First-principles data

Compound, Space group, Case, Functional, Remark, Result
CuNiO2, C2/m, (001)-plane biaxial strain: -0.5%, PET-OMat-S (machine-learned potential), -, atomic volume 9.9 Å3/atom
monoclinic disilver carbonate, -, (010)-plane biaxial strain: +1.5%, PET-OMat-S+D3(BJ) (machine-learned potential), without LO-TO splitting, highest Γ-point phonon frequency 1479 cm-1